Calculated properties

r2SCAN run on ZrNbB2 (Amm2, #38) finished: electric field gradient Vzz at Zr = -2.31 ×10²¹ V/m², ηQ(Zr) = 0.53, Zr quadrupolar coupling magnitude = 9.82 MHz, highest-frequency Zr NQR line = 2.81 MHz, electric field gradient Vzz at Nb = -5.38 ×10²¹ V/m², ηQ(Nb) = 0.09